Calculations on a Ga atom (bonded to 4 O; 3.98 Å from the defect) at an O vacancy holding one H (charge +1; as H on metal; the missing O was bonded to 2 In and 1 Ga; nearest metals Ga at 1.9 Å, In at 2.1 Å, In at 2.7 Å, In at 3.5 Å and In at 3.6 Å) in amorphous InGaZnO4 with HSE06 on r2SCAN geometries (remark: such values missed their lab check; a learned potential made the glass) yield a quadrupole coupling C_Q of ⁷¹Ga of -12.0 MHz.